{"compound": "IrO2 (iridium oxide)", "space_group": "No. 136", "system": "C_i diffusion, at rest C takes a site of O and pushes that atom out, in the fastest direction, along [001], under 1 bar each of CH4 and H2, as if the solution stayed dilute and no compound formed", "method": "r2SCAN+rVV10 + harmonic transition-state theory on rescaled r2SCAN geometries and vibrations", "remark": "not checked against measurements", "log10 of the permeability in atoms/(m s) (100 °C)": -61.2, "log10 of the permeability in atoms/(m s) (400 °C)": -21.6, "log10 of the permeability in atoms/(m s) (800 °C)": -3.1}